amorphous SrTiO3, reaction Sr-O + NH3 → Sr-NH2 + H-O of one molecule with one Sr-O bond, mean over 3 typical bonds | r²SCAN+rVV10 (remark: this method missed its lab check on reaction energies; a learned potential made the glass; the search is unsure in glasses with a metal; at some sites the attacked bond doesn't fully break) | E(product) − E(empty glass) − E(free molecule): 1.20 eV
wurtzite GaN (P63mc), interstitial Ru, charge +1, spin 1/2, about Cs symmetry, nucleus: Ga with 4 N at 1.94 to 1.95 Å, 4.12 Å from the atom with the most spin, mean of 2 alike | HSE06 (remark: this charge is never the stable one) | e²qQ/h for ⁶⁹Ga: 9.81 MHz | η_EFG: 0.14 | Voronoi atomic spin population ρ: 0.002 electrons | s-orbital spin population in the atom's PAW sphere: 0.001 electrons | atomic p spin population ρp (PAW sphere): 0.001 electrons
amorphous SiO2 with 4.1 OH/nm², reaction O-H* + O-NbCl4* → (O)2NbCl3* + HCl (later ligand exchange; following O-H* + NbCl5 → O-NbCl4* + HCl; the grafted Nb is bonded to one O and one OH of the surface), 1.45 nm² supercell | ωB97M-V//r²SCAN+rVV10 (remark: not checked against measurements; one patch of a glass that a learned potential made) | reaction energy to the separated products: 0.78 eV | ΔE_rxn (separated products, best site found): 0.62 eV | energy change of reaction up to the adsorbed products: 0.39 eV | energy of desorption of the gaseous product: 0.39 eV
reaction Nb(N(CH3)2)5(g) + Si2H6(g) → Nb(N(CH3)2)4(SiH3)(g) + SiH3N(CH3)2(g) | transition-state theory with Eckart tunneling on r²SCAN-D4//ωB97X-D3(BJ) (remark: not checked against measurements) | log10 of the bimolecular rate constant in cm³/(molecule·s) at 100 °C (high-pressure limit): -33.4 | log10 of the bimolecular rate constant in cm³/(molecule·s) at 200 °C (high-pressure limit): -29.9 | log10 of the bimolecular rate constant in cm³/(molecule·s) at 300 °C (high-pressure limit): -27.6 | log10 of the bimolecular rate constant in cm³/(molecule·s) at 400 °C (high-pressure limit): -26.0
gas-phase protolysis Pt(CH3)3Cp + CH3CH2OH → Pt(CH3CH2O)(CH3)2Cp + CH4 | PW6B95-D3(BJ)//ωB97X-D3(BJ) (remark: the same calculation in ωB97M-V missed its lab check on transition metals' reaction enthalpies) | enthalpy of reaction at 298 K: 18.8 kJ mol⁻¹
tetragonal (P42/nmc) ZrO2 with Ag on 6.25% of the cation sites and compensating vacancies on 4.69% of the O sites, stress-free, one quasi-random Zr30Ag2O61 cell | LDA (remark: the same calculation in r2SCAN+rVV10 missed its lab check) | energy relative to the monoclinic phase: -5.7 meV per formula unit
polar orthorhombic (Pca21) ZrO2 with Ga on 6.25% of the cation sites and compensating vacancies on 1.56% of the O sites, (001) film at +3% biaxial strain, one quasi-random Zr30Ga2O63 cell, uniform polarization reversal with oxygen crossing the cation planes, through Pbcm | r²SCAN+rVV10 (remark: this method missed its lab check; the polar phase is strongly distorted; real films switch at far lower fields) | intrinsic switching field from the maximum slope of the energy path, forward: 16.6 MV/cm | Ec (intrinsic, max. path slope, backward): 15.1 MV/cm
free-standing Hf0.5Zr0.5O2 slab (parent phase: polar orthorhombic Pca21, orientation: (001), cation layers: 6), polar axis c, Hf and Zr in alternate planes, 1×2 cell, with 2 × (OH⁻ added on the positive face and H⁺ added on the negative face), doped with 1 Y for Hf and 1 interstitial H per 53 Å² cell, dopants in the outermost cation layer at the polarization's negative face | PBEsol on r²SCAN+rVV10 geometries (remark: not checked against measurements) | E_sol (bixbyite Y2O3 and H2O consumed, monoclinic HfO2 released): -1.573 eV per Y
Ga3AlP4 (P-43m, #215), Ge_P center, alloy with ordered site occupancies | DD-RSH-CAM (remark: this method missed its lab check) | ε(0/1+) − Ev: 0.28 eV | Ec − ε(0/1+): 2.10 eV | ε(1-/0) − Ev: 0.57 eV | Ec − ε(1-/0): 1.81 eV
amorphous 4:2:3 indium-gallium-zinc oxide, In atom (with a share of the trapped electrons; neighbours O at 2.11, 2.12, 2.17 and 2.20 Å; nearest metal Zn at 2.60 Å; 2.17 Å from the defect) at an O vacancy with one H 3.7 Å away (charge -1; as H on metal; the missing O was bonded to 1 In, 1 Ga and 2 Zn; the metals nearest to the vacant site are Zn at 1.6 Å, In at 2.0 Å, In at 2.2 Å, Zn at 2.3 Å and Ga at 3.0 Å) | r2SCAN (remark: not checked against measurements; a learned potential made the glass; it may ionize in a larger cell; metals trap two of the electrons, and in HSE06 such forms are almost never as stable as charge +1; without the cell's charged background, about 0.2 eV higher per unit of positive charge; with the core hole its sign may differ) | In 1s XPS binding energy shift (initial-state approximation) referenced to the mean of all In sites in the defect-free film: 0.47 eV | In 1s binding energy shift without final-state effects, relative to the same atom in the absence of the defect: 0.35 eV
ferroelectric Pca2_1 Hf0.5Zr0.5O2(001) film sandwiched between Mo(110) electrodes under short-circuit conditions, 8 cation planes thick, ordered alloy, bcc Mo strained to fit the film, abrupt single-domain model, polarization counted from cubic fluorite, with Nb in place of all the outermost cations and 1/2 O added for each outermost cation at its top interface, at the top electrode | PBEsol on r²SCAN+rVV10 geometries (remark: the same calculation in r2SCAN+rVV10 missed its lab check; includes any change in the interface's bonding) | switching-induced shift of the electron injection barrier (P away from minus toward the electrode): 0.31 eV
dimerized Si(100) slab (2×1 reconstruction, one terminal H per dimer atom), band of the Si-H stretch of SiH bonded to three Si (the lower in wavenumber of 2 such; one mode per cell) at the reacting site after the step Si-H* + Mo(NtBu)2(NMe2)2 → Si-Mo(NtBu)2(NMe2)* + HNMe2, 1.2 nm² surface cell | rev-vdW-DF2 (remark: the product may have lower forms) | band position (harmonic approximation): 2062 cm-1